Simulation summary

We ran PBEsol on cubic perovskite potassium metaniobate (+0.75% shear strain between [001] and [110]) and found that its calculated minimum direct band gap is 2.162 eV.
When AlGaIn4N6 (Cm, no. 8) is calculated with LDA, the me* is 0.09 m0.
When B2 ruthenium monoaluminide (+3% biaxial strain in the (001) plane) is calculated with CHGNet 0.3.0 (machine-learned potential) (remark: without LO-TO splitting), the highest-frequency Γ mode without LO–TO splitting is 154 cm^-1.
We ran r2SCAN+D3(BJ) on 1T-stannic sulfide and found that its formation energy is -0.58 eV/atom. As measured, it has a formation enthalpy of -153.6 kJ/mol (298 K).
When elemental lithium (Fm-3m, no. 225) is calculated with r²SCAN, the density of electronic states g(E) within roughly 0.4 eV on either side of the Fermi level is 0.436 states/eV per atom.
When tetragonal NbSrO3 is calculated with SevenNet-l3i5 (machine-learned potential), the E − E(Pm-3m) is -3.73 meV atom⁻¹.
When rock-salt indium mononitride (on the lattice of ScN) is calculated with PBEsol, the compression modulus is 301 GPa. When unstrained InN (rocksalt, Fm-3m) is measured, the bulk modulus is 170 GPa.
When Zn2Pb6S3Se5 (Pm, no. 6) (on the lattice of Pb6Cd2S3Se5) is calculated with r²SCAN (remark: doubtful), the me* is 0.22 m0.
We ran PBEsol on In2PAs (I-42d, no. 122) (+2.4% biaxial strain in the (100) plane) and found that its ΔE vs. the undeformed cell is 7.160 meV atom⁻¹ and its mean in-plane stress σ∥ (positive = tensile) is 1.765 GPa.
When Ge8SSe3Te4 (Pm) is calculated with rev-vdW-DF2, the formation energy is -0.16 eV/atom.
We ran r²SCAN on ScAl2N3 (P3m1, no. 156) (on the lattice of Al2GaN3) and found that its total (electronic + ionic) dielectric constant is 9.3.
When MoTa (Cmmm, no. 65) is calculated with LDA, the density of electronic states g(E) within roughly 0.2 eV on either side of the Fermi level is 0.703 states/eV per atom and the average band velocity magnitude at EF is 6.699 10⁵ m/s.
We ran r²SCAN on Zn2HgCdS4 (P3m1, no. 156) (+2% biaxial strain in the (0001) plane) and found that its cell parameter a is 4.046 angstrom, its cell length c is 13.04 angstrom, its volumetric mass density is 5.137 g/cm^3, its mean nearest-neighbor separation is 2.420 angstrom, its shortest Zn–neighbor distance in the first coordination shell is 2.328 angstrom and its maximum first-shell bond length around zinc is 2.431 angstrom.
We ran PBE on Si4Ge3Sn (Cm, no. 8) (+2.4% uniaxial strain along [010], other dimensions held) and found that its mean nearest-neighbor separation is 2.445 angstrom, its shortest Ge–neighbor distance in the first coordination shell is 2.406 angstrom and its maximum first-shell bond length around germanium is 2.618 angstrom.
When Ti2ZrPb3O9 (Pmm2, no. 25) (+1% biaxial strain in the (100) plane) is calculated with r²SCAN, the calculated minimum direct band gap is 2.662 eV.
We ran PBEsol on SiGe7 (P-43m, no. 215) and found that its mean atomic volume is 22.6 Å³/atom.